First-principles data

| crystal | space group | theory | result |
|---|---|---|---|
| PdPtIn2(110) surface | #225 | r2SCAN meta-GGA | workfunction 4.59 eV |
| NaMg16Zn15HTe31 | Cm | HSEsol | crystal density 4.52 g/cm3; energy above the lowest-energy combination of other phases 46 meV/atom |